DFT results

| compound | space group | case | theory | remark | result |
|---|---|---|---|---|---|
| a single Rh adatom on Rh(111) with Ag in a quarter of its top layer | - | - | GGA-PBEsol | functionals disagree on its spin; the added element's arrangement is assumed | adatom–Rh bond length (shortest) at the lowest-barrier diffusion transition state 2.30 Å; adatom height at the transition state of the easiest hop, relative to the clean surface's outermost atom 1.66 Å; Bader charge at the saddle point of the lowest-barrier hop 0.02 e; absolute Hirshfeld spin moment of the adatom at the saddle point of the easiest hop 0.54 μB |
| CuAu-I Ga₀.₅Al₀.₅As | - | point defect Ti_Al, alloy with an ordered atomic arrangement | DD-RSH-CAM | less sure for a partly filled d or f shell; this method missed its lab check | (+1/0) CTL above the VBM 0.35 eV; (+1/0) CTL below the CBM 1.69 eV; (0/-1) CTL above the VBM 1.42 eV; (0/-1) CTL below the CBM 0.61 eV |
| a vacancy of Sn beside a vacancy of S in free-standing monolayer 1T-SnS2 | - | - | r2SCAN+rVV10 | one charge is never the lowest in HSE06 (negative U); such values missed their lab check | (0/-1) CTL above the VBM 2.11 eV; (0/-1) CTL below the CBM -0.15 eV; charge-state transition energy E(0/-1) on the absolute vacuum scale -5.01 eV |
| gaseous SnMeEt⁻ | - | doublet, anion of: ethyl(methyl)tin | ωB97X-D3(BJ) | - | Sn Hirshfeld charge -0.31 e; Hirshfeld fragment charge of the CH3 ligand -0.33 e; Hirshfeld (stockholder) charge of the coordinated ethyl group -0.36 e; integrated spin density on the Sn atom (Hirshfeld partitioning) 0.85; Hirshfeld spin population on CH₃ 0.06; ethyl group Hirshfeld spin population 0.09 |
| SiHBr₃/NbSi₂(10-12) (Si-terminated) | - | - | RPBE//rev-vdW-DF2 | the same calculation in rev-vdW-DF2 missed its lab check; some starts fell apart, so it may be short-lived | energy of adsorption (negative = exothermic) 0.35 eV; formation energy referenced to gas-phase HBr, SiH₄ and H₂ -1.71 eV |
| amorphous SiO₂ with 4.1×10¹⁴ OH/cm² | - | WF6 adsorbed on a full inhibitor layer of acetic acid (bound by AcOH + OH* → C2H3O2* + H2O; 3.4 per nm²), less one molecule per cell,, slab cell with a surface area of 1.45 nm² | transition-state theory on r2SCAN+rVV10 | not checked against measurements; one patch of a glass that a learned potential made; the slab has a lower form; with estimated vibrations | log10 of the first-order rate constant for molecular desorption in s⁻¹ at 250 °C 13.0 |
| tantalum mononitride | #187 | isolated 1.76 nm thick (11-20) slab, 12-layer slab at 300 K, current in the [0001] direction | RPBE on rescaled r2SCAN geometries | not checked against measurements | ballistic conductance per unit width 5.76 G₀/nm; ballistic conductance per unit cross-sectional area 0.251 ×10¹⁵ S/m²; ballistic conductance per unit area normalised by its bulk value 8.97; conductivity normalised by its bulk value at the same constant τ 8.79; ratio of majority-spin to total ballistic conductance 57 % |
| (110) lead sulphide surface | #225 | 16.9 Å slab relaxed with 1×1 in-plane periodicity, cleavage between atomic layers 2.11 Å apart, Pb and S exposed on both faces, at the outermost Pb site | r²SCAN | may depend on the slab's thickness | vertical shift from the bulk lattice site (positive towards the vacuum) -0.08 Å; displacement parallel to the surface from the ideal bulk site 0.49 Å; Bader charge 0.98 e; d_min(Pb-S) 2.69 Å |
| amorphous phase of In-Ga-Zn-O with 1:3:6 cation stoichiometry | - | O atom (bonded to 2 Ga and 1 Zn; 3.11 Å from the defect) at an O vacancy holding one H (charge -1; as H on metal; the missing O was bonded to 2 Ga and 1 Zn; nearest metals Ga at 1.8 Å, Zn at 2.0 Å, Ga at 2.4 Å, Zn at 2.5 Å and Zn at 3.1 Å) | HSE06 on r2SCAN geometries | such values missed their lab check; a learned potential made the glass; it may ionize in a larger cell; metals trap two of the electrons, and in HSE06 such forms are almost never as stable as charge +1 | nuclear quadrupole coupling constant C_Q of ¹⁷O 5.29 MHz |
| Si DB backed by three Si atoms near the Si(001)/HfSiO₄ interface | - | 0.6 Å into the Si from interface 1, the upper (001) face of Si against HfSiO4, total charge 0, reaction: Si• + H2O → Si-OH + H | RPBE | one path at one site in one model; the released atom ends up bonded, not free; an end point may not be fully relaxed; more than one step, with one saddle converged; not checked against measurements | energy at the top of the minimum-energy path relative to the unreacted neutral dangling bond and isolated H₂O 1.03 eV |
| NH2 adsorbed on Ir(111) precovered with 1.9 (EtCp) per nm² | - | 1.61 nm² cell | RPBE//rev-vdW-DF2 | the same calculation in rev-vdW-DF2 missed its lab check on clean surfaces; the clean surface's cell may differ in width | adsorption energy difference from the bare surface (positive if weaker) 0.53 eV |
| TaOF₅²⁻ ion in water solution | - | S = 0 state in an octahedral environment | ωB97M-V/SMD//B3LYP-D4 with no outer waters | - | HOMO energy level (E_HOMO) -10.550 eV; LUMO level (possibly a diffuse orbital) 1.097 eV; solvation free energy (continuum model) -840.8 kJ mol⁻¹; dipole moment relative to the centre of mass 0.49 D |
| B-doped wurtzite AlN with B on 25% of cation sites, confined to alternate (0001) planes | - | free of stress, Al₃₆B₁₂N₄₈ per cell, coherent 180° polarization switching through the hexagonal layered form | HSE06 on r2SCAN+rVV10 geometries | not checked against measurements | activation barrier for ferroelectric switching 351.3 meV per formula unit |
| zirconium monosilicide | #63 | 0.2 atomic percent excess silicon | r2SCAN + transition-state theory with r2SCAN vibrations | this method missed its lab check on diffusion in compounds; a lower path may exist | activation energy for net-transport (non-tracer) diffusion of whole formula units along the c axis at 300 °C 3.97 eV; common logarithm of the c-axis net-transport diffusivity (not the tracer value) of whole formula units in cm²/s at 100 °C -56.9; common logarithm of the c-axis net-transport diffusivity (not the tracer value) of whole formula units in cm²/s at 300 °C -38.1; common logarithm of the c-axis net-transport diffusivity (not the tracer value) of whole formula units in cm²/s at 400 °C -32.9; pre-exponential factor of the net-transport (non-tracer) diffusion coefficient of whole formula units along the c axis 0.0006 cm²/s; c-axis activation volume for net diffusive transport of whole formula units (not tracer diffusion) 1.19 atomic volumes |
| Cu₂O(100) surface bearing 5.6 bridging OH groups per nm², representing the native oxide of copper | - | reaction O-H* + HfCl4 → O-HfCl3* + HCl at a full inhibitor layer of butanethiol (bound by BuSH + OH* → C4H9S* + H2O; 5.6 per nm²), less one molecule per cell,, slab cell with a surface area of 1.43 nm² | HSE06-D3(BJ)//r2SCAN+rVV10 | not checked against measurements | transition-state energy relative to the separated reactants 0.35 eV; reaction barrier from the adsorbed state 0.84 eV; transition-state destabilization by the inhibitor (positive if raised), inhibited minus uninhibited surface at their respective best sites 1.28 eV; reaction energy from the separated reactants to the adsorbed products 0.30 eV; reaction energy including product desorption, relative to the separated reactants 0.18 eV |
| isolated neutral Cr–La atom pair | - | μ < 0 if La is δ−, lowest-energy electronic solution found | scalar-relativistic r2SCAN | - | dipole moment at R = 0.7 Å 1.23 D; dipole moment at R = 0.8 Å 2.84 D; dipole moment at R = 0.9 Å 2.40 D; dipole moment at R = 1 Å 1.49 D; dipole moment at R = 1.1 Å 1.21 D; dipole moment at R = 1.2 Å 0.70 D |
| aqueous conversion of [Zr(H2NSO3)(OH)3(H2O)3] (capped octahedral, singlet, ligand bound by 1 sulfuryl O) to [Zr(H2NSO3)(OH)3(H2O)2] (octahedral, singlet, ligand bound by 1 sulfuryl O) | - | balanced by liquid water; ligand, in any protonation state: sulfamate | ωB97M-V/SMD//B3LYP-D4 with no outer waters | not checked against measurements | Gibbs energy change under standard-state conditions at 25 °C -15.3 kJ mol⁻¹ |
| conversion of Sc(cyclo[C(CH₂)CHCHCHCH])* to Sc* and cyclo[C(CH₂)CHCHCHCH]* on Al₃Sc(111) with both Al and Sc in the terminating layer | - | - | r2SCAN+rVV10//rev-vdW-DF2 | this method puts whole depositions too far uphill | reaction energy relative to isolated adsorbed species, without coadsorbate interactions 1.39 eV |
| B–Br bond cleavage in adsorbed BBr on Mo(111), leaving B* and Br* | - | - | harmonic transition-state theory on r2SCAN+rVV10//rev-vdW-DF2 | the same calculation in rev-vdW-DF2 missed its lab check on barriers; no saddle, as the path falls straight to the products; a reactant or product has no intact minimum | log10(k_rev/s⁻¹) at 300 °C, per site at unit coverages -16.7 |
| gas-phase DI process e⁻ + AlH₂(NH₂) → 2e⁻ + AlH₂⁺ + NH₂ | - | - | CCSD(T)//ωB97X-D3(BJ) | not checked against measurements | Eth (thermochemical, 0 K) 11.77 eV |
| AlMe2Cl adsorbed on hydroxylated monoclinic ZrO2(-111), with 2.3 terminal OH, 2.3 bridging OH and 2.3 H2O per nm² | - | molecular adsorption, coverage 0.75 nm⁻² | r2SCAN+rVV10 | not checked against measurements; counts from the monomer, though the vapour can be largely dimers; a bond of the surface opens | adsorption energy, defined as E(adsorbate/surface) − E(surface) − E(free adsorbate) -2.27 eV |
| amorphous In-Ga-O with In:Ga = 3:1 | - | O atom (bonded to 3 In; 3.48 Å from the defect) at an O vacancy (charge 0; the missing O was bonded to 2 In and 1 Ga; nearest metals Ga at 1.6 Å, In at 2.2 Å, In at 2.6 Å, Ga at 3.0 Å and In at 3.6 Å) | LAK on r2SCAN geometries | such values missed their lab check; a learned potential made the glass | nuclear quadrupole coupling constant C_Q of ¹⁷O 5.06 MHz |
| the reaction Al(CH3CH(CH2)CH3)3Cl* + Ni(tmeda)Cl* → Ni(CH3CH(CH2)CH3)(tmeda)Cl* + Al(CH3CH(CH2)CH3)2Cl* on Al/Ni-terminated NiAl(110) | - | tmeda: tetramethylethylenediamine | harmonic transition-state theory on optB88-vdW//rev-vdW-DF2 | the same calculation in rev-vdW-DF2 missed its lab check on barriers; only an estimate, as no saddle converged; further bonds break past the saddle | log10 of the site-normalized forward rate constant in s⁻¹ at unit coverages, 200 °C -8.7; log10 of the site-normalized forward rate constant in s⁻¹ at unit coverages, 300 °C -4.8; log10 of the site-normalized forward rate constant in s⁻¹ at unit coverages, 400 °C -2.0; log10(k_rev/s⁻¹) at 300 °C, per site at unit coverages -2.4 |
| wz-AlN:Mg,Si with 8.33% Mg and 8.33% Si as percentages of all cation sites | - | film orientation (0001), 0% biaxial strain, Al₄₀Mg₄Si₄N₄₈ simulation cell, one quasi-random structure | r²SCAN | the same calculation in r2SCAN+rVV10 missed its lab check | ε∞,⊥ 4.20; ε∞ (E ∥ c) 4.40 |